DFT results

crystal	symmetry	theory	maximum on-site magnetic moment [Bohr magnetons]	μ0M [T]	abs(P(EF)) [%]	E(lowest non-FM order) − E(FM) [meV per magnetic atom]
manganese nickel aluminum germanide Mn3Ni24AlGe4	No. 221	r2SCAN	3.57	0.67	36	153.4